First-principles data

* Fr3HI2 [P-3m1, #164]: r2SCAN+rVV10 magnitude of CQ(I) 58.9 MHz, highest zero-field quadrupole resonance frequency of the I nuclei 17.7 MHz
* Nb3CoAl2C [Fd-3m]: r2SCAN magnitude of CQ(Co) 47.5 MHz, highest zero-field quadrupole resonance frequency of the Co nuclei 10.2 MHz, main component Vzz of the EFG tensor at Al 0.47 ×10²¹ V/m², electric field gradient asymmetry η at the aluminum nucleus 0.00, magnitude of CQ(Al) 1.65 MHz, highest zero-field quadrupole resonance frequency of the Al nuclei 0.496 MHz